Relaxed structures from a DFT study of these cases:
- H2O adsorbed on a full inhibitor layer of trimethoxy(phenyl)silane (bound by SiPh(OMe)3 → SiC9H13O3* + ½ H2; 1.3 per nm²) on bare W(110)
- the reaction C9H13O3Si* + H2O → SiPh(OMe)3 + OH* at a full inhibitor layer of trimethoxy(phenyl)silane (bound by SiPh(OMe)3 → SiC9H13O3* + ½ H2; 1.3 per nm²) on bare W(110)

They can include metastable forms and reference structures, such as a clean host or a free molecule. Learned potentials proposed many of the starting structures, and made any amorphous part.

A slab (C18H28O7Si2W84), relaxed in r2SCAN+rVV10 with the first 42 atoms held:
139
Lattice="12.9382 0 0 -5.9863 11.47 0 0 0 27.5" pbc="T T F"
W 3.862 0.273 6
W 11.586 0.819 6
W 6.373 1.365 6
W 1.159 1.912 6
W 8.883 2.458 6
W 3.669 3.004 6
W -1.545 3.55 6
W 6.179 4.096 6
W 0.965 4.643 6
W 8.69 5.189 6
W 3.476 5.735 6
W -1.738 6.281 6
W 5.986 6.827 6
W 0.772 7.374 6
W 8.497 7.92 6
W 3.283 8.466 6
W -1.931 9.012 6
W 5.793 9.558 6
W 0.579 10.104 6
W -4.635 10.651 6
W 3.09 11.197 6
W 0 0 8.235
W 7.724 0.546 8.235
W 2.51 1.092 8.235
W 10.235 1.639 8.235
W 5.021 2.185 8.235
W -0.193 2.731 8.235
W 7.531 3.277 8.235
W 2.317 3.823 8.235
W 10.042 4.37 8.235
W 4.828 4.916 8.235
W -0.386 5.462 8.235
W 7.338 6.008 8.235
W 2.124 6.554 8.235
W -3.09 7.101 8.235
W 4.635 7.647 8.235
W -0.579 8.193 8.235
W 7.145 8.739 8.235
W 1.931 9.285 8.235
W -3.283 9.832 8.235
W 4.441 10.378 8.235
W -0.772 10.924 8.235
W 3.877 0.269 10.439
W -1.558 3.528 10.429
W -1.725 6.252 10.446
W 11.6 0.802 10.454
W 6.379 1.392 10.493
W 1.156 1.898 10.459
W 8.865 2.465 10.496
W 3.672 3.002 10.474
W 6.171 4.124 10.49
W 0.964 4.638 10.477
W 8.685 5.194 10.52
W 3.461 5.718 10.496
W 5.972 6.841 10.461
W 0.779 7.38 10.46
W 8.482 7.924 10.481
W 3.284 8.467 10.474
W -1.931 8.999 10.462
W 5.794 9.57 10.46
W 0.588 10.118 10.465
W -4.619 10.649 10.483
W 3.097 11.213 10.482
W 5.009 2.21 12.606
W -0.37 5.458 12.553
W 4.622 7.652 12.557
W -0.531 8.231 12.617
W 1.926 9.284 12.593
W -0.794 10.921 12.587
W 7.715 0.483 12.725
W 2.507 1.085 12.675
W 10.178 1.665 12.67
W -0.217 2.741 12.651
W 7.467 3.275 12.744
W 10.028 4.346 12.724
W 4.806 4.954 12.727
W 7.259 6.01 12.746
W 2.112 6.577 12.734
W -2.931 7.079 12.669
W 7.23 8.714 12.703
W -3.287 9.857 12.658
W 4.454 10.364 12.711
W 6.909 11.421 12.683
W 2.326 3.815 12.752
C -3.993 8.367 14.194
C 9.499 5.666 14.345
C 0.638 1.081 14.363
C 7.765 7.467 14.558
C 8.094 6.025 14.73
C 2.051 1.033 14.794
Si 9.004 1.921 14.827
C -0.091 2.285 14.793
C 2.777 2.281 14.824
C 0.609 3.526 14.847
C -2.719 7.989 14.8
O 7.745 3.097 14.904
C 2.076 3.568 14.92
C -2.445 6.598 14.861
O 8.062 0.461 15.01
O 2.017 6.423 15.008
O 4.357 10.288 15.008
H -1.987 8.717 15.148
H -1.077 2.191 15.225
H 3.803 2.266 15.196
H 0.076 4.402 15.221
H -1.466 6.263 15.21
H 5.148 10.806 15.232
H 3.593 10.882 15.171
H 2.434 0.171 15.328
O 4.433 5.26 15.292
H 4.821 7.31 15.298
H 7.049 7.864 15.282
H 0.708 7.914 15.532
Si 2.818 5.063 15.578
H 7.677 5.505 15.588
H 2.43 8.352 15.621
H 5.993 2.315 15.686
H 6.154 0.207 15.791
C 1.7 7.564 15.825
C 6.722 3.102 15.9
H 6.209 4.057 15.856
C 4.968 6.432 15.942
C 1.206 11.456 16.046
H 10.557 3.829 16.136
H 6.029 6.276 16.097
H 1.319 10.371 16.103
O 9.611 1.98 16.38
H 7.174 2.939 16.882
C 10.169 3.17 16.921
H 4.481 6.588 16.906
H 1.728 7.282 16.879
H 7.472 0.444 16.995
O 2.697 5.156 17.219
H 9.409 3.726 17.481
H 10.981 2.898 17.599
H 1.357 3.603 17.589
H 0.695 5.239 17.795
C 1.589 4.618 17.926
H 1.844 4.593 18.985

A slab (C18H28O7Si2W84), relaxed in r2SCAN+rVV10 with the first 42 atoms held:
139
Lattice="12.9382 0 0 -5.9863 11.47 0 0 0 27.5" pbc="T T F"
W 3.862 0.273 6
W 11.586 0.819 6
W 6.373 1.365 6
W 1.159 1.912 6
W 8.883 2.458 6
W 3.669 3.004 6
W -1.545 3.55 6
W 6.179 4.096 6
W 0.965 4.643 6
W 8.69 5.189 6
W 3.476 5.735 6
W -1.738 6.281 6
W 5.986 6.827 6
W 0.772 7.374 6
W 8.497 7.92 6
W 3.283 8.466 6
W -1.931 9.012 6
W 5.793 9.558 6
W 0.579 10.104 6
W -4.635 10.651 6
W 3.09 11.197 6
W 0 0 8.235
W 7.724 0.546 8.235
W 2.51 1.092 8.235
W 10.235 1.639 8.235
W 5.021 2.185 8.235
W -0.193 2.731 8.235
W 7.531 3.277 8.235
W 2.317 3.823 8.235
W 10.042 4.37 8.235
W 4.828 4.916 8.235
W -0.386 5.462 8.235
W 7.338 6.008 8.235
W 2.124 6.554 8.235
W -3.09 7.101 8.235
W 4.635 7.647 8.235
W -0.579 8.193 8.235
W 7.145 8.739 8.235
W 1.931 9.285 8.235
W -3.283 9.832 8.235
W 4.441 10.378 8.235
W -0.772 10.924 8.235
W 3.877 0.27 10.438
W -1.558 3.528 10.428
W -1.724 6.252 10.446
W 11.599 0.802 10.454
W 6.379 1.393 10.493
W 1.157 1.898 10.459
W 8.865 2.465 10.496
W 3.672 3.003 10.474
W 6.172 4.123 10.49
W 0.964 4.638 10.477
W 8.685 5.194 10.521
W 3.461 5.718 10.496
W 5.972 6.84 10.462
W 0.779 7.38 10.461
W 8.482 7.924 10.481
W 3.283 8.467 10.475
W -1.931 8.999 10.462
W 5.794 9.57 10.46
W 0.588 10.119 10.465
W -4.619 10.649 10.482
W 3.097 11.213 10.482
W 5.009 2.21 12.606
W -0.371 5.458 12.554
W 4.624 7.653 12.556
W -0.53 8.231 12.619
W 1.926 9.284 12.594
W -0.795 10.922 12.585
W 7.714 0.484 12.725
W 2.507 1.085 12.675
W 10.178 1.664 12.67
W -0.217 2.74 12.65
W 7.468 3.275 12.743
W 10.029 4.345 12.724
W 4.806 4.955 12.731
W 7.261 6.011 12.747
W 2.111 6.576 12.735
W -2.929 7.078 12.668
W 7.231 8.714 12.702
W -3.286 9.856 12.657
W 4.453 10.364 12.711
W 6.91 11.419 12.682
W 2.324 3.815 12.752
C -3.985 8.367 14.194
C 9.499 5.665 14.344
C 0.642 1.078 14.361
C 7.77 7.47 14.559
C 8.097 6.028 14.733
C 2.053 1.028 14.795
Si 9.005 1.921 14.827
C -0.085 2.285 14.788
C 2.783 2.272 14.826
C 0.62 3.526 14.835
C -2.711 7.986 14.798
O 7.748 3.099 14.904
C 2.087 3.562 14.917
C -2.442 6.594 14.86
O 8.058 0.464 15.008
O 2.034 6.422 15.01
O 4.353 10.288 15.009
H -1.977 8.712 15.146
H -1.065 2.194 15.233
H 3.809 2.254 15.199
H 0.091 4.405 15.209
H -1.464 6.255 15.209
H 5.14 10.811 15.233
H 3.586 10.88 15.17
H 2.437 0.16 15.32
O 4.449 5.265 15.267
H 4.833 7.316 15.261
H 7.057 7.869 15.284
Si 2.836 5.057 15.566
H 7.68 5.51 15.593
H 0.688 7.849 15.622
H 2.386 8.377 15.562
H 6.004 2.314 15.699
H 6.15 0.205 15.786
H 6.206 4.059 15.845
C 1.717 7.556 15.836
C 6.726 3.109 15.901
C 4.972 6.445 15.916
C 1.203 11.458 16.044
H 10.543 3.834 16.146
H 6.029 6.292 16.093
H 1.318 10.374 16.104
O 9.613 1.974 16.379
H 7.182 2.962 16.884
C 10.187 3.153 16.928
H 4.467 6.61 16.869
H 1.844 7.293 16.887
H 7.464 0.45 16.993
O 2.732 5.142 17.209
H 9.446 3.69 17.529
H 11.024 2.87 17.57
H 1.405 3.585 17.605
H 0.715 5.218 17.739
C 1.615 4.614 17.911
H 1.846 4.632 18.976

A slab (C18H26O6Si2W84), relaxed in r2SCAN+rVV10 with the first 42 atoms held:
136
Lattice="12.9382 0 0 -5.9863 11.47 0 0 0 27.5" pbc="T T F"
W 3.862 0.273 6
W 11.586 0.819 6
W 6.373 1.365 6
W 1.159 1.912 6
W 8.883 2.458 6
W 3.669 3.004 6
W -1.545 3.55 6
W 6.179 4.096 6
W 0.965 4.643 6
W 8.69 5.189 6
W 3.476 5.735 6
W -1.738 6.281 6
W 5.986 6.827 6
W 0.772 7.374 6
W 8.497 7.92 6
W 3.283 8.466 6
W -1.931 9.012 6
W 5.793 9.558 6
W 0.579 10.104 6
W -4.635 10.651 6
W 3.09 11.197 6
W 0 0 8.235
W 7.724 0.546 8.235
W 2.51 1.092 8.235
W 10.235 1.639 8.235
W 5.021 2.185 8.235
W -0.193 2.731 8.235
W 7.531 3.277 8.235
W 2.317 3.823 8.235
W 10.042 4.37 8.235
W 4.828 4.916 8.235
W -0.386 5.462 8.235
W 7.338 6.008 8.235
W 2.124 6.554 8.235
W -3.09 7.101 8.235
W 4.635 7.647 8.235
W -0.579 8.193 8.235
W 7.145 8.739 8.235
W 1.931 9.285 8.235
W -3.283 9.832 8.235
W 4.441 10.378 8.235
W -0.772 10.924 8.235
W 3.876 0.267 10.433
W -1.556 3.523 10.437
W -1.724 6.249 10.449
W 11.592 0.823 10.479
W 6.377 1.394 10.484
W 1.156 1.896 10.462
W 8.883 2.475 10.496
W 3.67 2.999 10.472
W 6.177 4.123 10.493
W 0.965 4.64 10.478
W 8.681 5.207 10.511
W 3.464 5.718 10.501
W 5.969 6.84 10.457
W 0.78 7.382 10.473
W 8.481 7.925 10.48
W 3.273 8.457 10.473
W -1.936 8.994 10.476
W 5.791 9.574 10.456
W 0.581 10.109 10.459
W -4.622 10.656 10.485
W 3.093 11.213 10.47
W 7.698 0.528 12.61
W 5.012 2.205 12.601
W -0.356 5.46 12.561
W 4.62 7.659 12.565
W -0.521 8.226 12.621
W 1.937 9.322 12.635
W 4.446 10.359 12.612
W -0.785 10.915 12.59
W 2.512 1.08 12.675
W 10.198 1.593 12.722
W -0.196 2.727 12.661
W 10.024 4.329 12.694
W 4.819 4.96 12.722
W 7.252 6.019 12.736
W 2.118 6.58 12.75
W -2.933 7.046 12.697
W 7.218 8.731 12.696
W -3.287 9.86 12.655
W 6.913 11.412 12.716
W 7.461 3.26 12.758
W 2.332 3.828 12.75
C -3.99 8.374 14.188
C 0.694 1.098 14.355
C 9.421 5.686 14.391
C 7.739 7.513 14.555
C 8.018 6.069 14.734
C 2.102 1.034 14.798
C -0.027 2.319 14.773
C 2.848 2.27 14.816
C 0.705 3.554 14.788
C -2.723 7.973 14.801
O 9.893 1.615 14.871
Si 9.497 3.296 14.88
C 2.168 3.569 14.91
C -2.49 6.576 14.894
O 7.794 3.246 14.969
O 2.085 6.419 15.02
H -1.971 8.686 15.137
H 3.877 2.241 15.185
H 0.183 4.438 15.164
H -1.523 6.205 15.24
H 2.484 0.162 15.314
H -0.937 2.246 15.348
H 4.956 7.274 15.335
H 7.028 7.931 15.272
O 4.5 5.244 15.37
Si 2.879 5.058 15.608
H 7.531 5.547 15.551
H 0.601 7.715 15.619
H 2.238 8.402 15.572
H 11.061 0.165 15.737
H 6.8 1.561 15.65
C 1.651 7.52 15.842
H 3.317 11.349 15.802
C 10.088 0.636 15.893
C 7.007 2.589 15.965
C 5.001 6.426 16.03
H 6.068 3.138 16.061
H 6.029 6.248 16.324
O 10.044 3.555 16.417
H 10.05 1.128 16.865
H 7.548 2.59 16.914
H 4.414 6.646 16.924
H 1.793 7.268 16.893
H -2.824 5.515 17.112
O 2.697 5.137 17.244
C 9.673 4.546 17.354
H 8.587 4.672 17.403
H 1.358 3.575 17.581
H 0.668 5.206 17.724
C 1.562 4.599 17.908
H 10.031 4.227 18.335
H 1.769 4.598 18.978

A slab (C9H14O4SiW84), relaxed in r2SCAN+rVV10 with the first 42 atoms held:
112
Lattice="12.9382 0 0 -5.9863 11.47 0 0 0 27.5" pbc="T T F"
W 3.862 0.273 6
W 11.586 0.819 6
W 6.373 1.365 6
W 1.159 1.912 6
W 8.883 2.458 6
W 3.669 3.004 6
W -1.545 3.55 6
W 6.179 4.096 6
W 0.965 4.643 6
W 8.69 5.189 6
W 3.476 5.735 6
W -1.738 6.281 6
W 5.986 6.827 6
W 0.772 7.374 6
W 8.497 7.92 6
W 3.283 8.466 6
W -1.931 9.012 6
W 5.793 9.558 6
W 0.579 10.104 6
W -4.635 10.651 6
W 3.09 11.197 6
W 0 0 8.235
W 7.724 0.546 8.235
W 2.51 1.092 8.235
W 10.235 1.639 8.235
W 5.021 2.185 8.235
W -0.193 2.731 8.235
W 7.531 3.277 8.235
W 2.317 3.823 8.235
W 10.042 4.37 8.235
W 4.828 4.916 8.235
W -0.386 5.462 8.235
W 7.338 6.008 8.235
W 2.124 6.554 8.235
W -3.09 7.101 8.235
W 4.635 7.647 8.235
W -0.579 8.193 8.235
W 7.145 8.739 8.235
W 1.931 9.285 8.235
W -3.283 9.832 8.235
W 4.441 10.378 8.235
W -0.772 10.924 8.235
W -1.542 3.526 10.446
W 5.969 6.838 10.438
W 3.862 0.269 10.465
W 11.591 0.803 10.48
W 6.376 1.371 10.485
W 1.155 1.899 10.47
W 8.887 2.462 10.506
W 3.653 2.999 10.471
W 6.172 4.108 10.462
W 0.966 4.643 10.47
W 8.692 5.195 10.515
W 3.464 5.731 10.463
W -1.734 6.25 10.456
W 0.774 7.383 10.475
W 8.487 7.914 10.487
W 3.283 8.474 10.465
W -1.935 9.001 10.49
W 5.795 9.571 10.472
W 0.586 10.12 10.474
W -4.622 10.65 10.489
W 3.084 11.201 10.489
W 2.475 1.086 12.641
W 4.957 2.186 12.62
W -0.226 2.734 12.613
W 2.295 3.812 12.645
W 4.773 4.933 12.612
W -0.355 5.442 12.588
W 2.12 6.56 12.639
W 4.618 7.628 12.591
W -0.511 8.223 12.625
W 7.245 8.673 12.648
W 1.983 9.315 12.644
W -0.769 10.942 12.63
W -0.014 0.041 12.686
W 7.738 0.504 12.713
W 10.214 1.652 12.652
W 7.39 3.284 12.679
W 7.221 6.002 12.731
W -2.947 7.056 12.719
W -3.306 9.886 12.688
W 4.483 10.294 12.656
W 10.029 4.328 12.771
C -4.098 8.37 14.193
O 5.717 10.914 14.331
C 9.346 5.692 14.39
O 9.05 1.23 14.592
C 7.637 7.488 14.556
C 7.936 6.056 14.749
Si 9.226 3.026 14.771
C -2.849 7.997 14.842
H 6.02 10.135 14.816
O 7.56 3.27 14.873
C -2.592 6.606 14.932
H -2.122 8.72 15.203
H -1.638 6.254 15.317
H 6.897 7.866 15.269
H 3.222 10.803 15.38
H 7.441 5.555 15.575
C 9.286 0.36 15.735
H 6.379 1.775 15.692
H 5.72 3.427 15.745
H -1.264 3.84 15.843
C 6.625 2.827 15.861
H 10.276 0.556 16.139
O 9.763 3.13 16.306
H 8.516 0.568 16.477
C 11.048 3.594 16.707
H 7.061 2.973 16.851
H -1.396 2.812 17.285
H -2.014 4.481 17.332
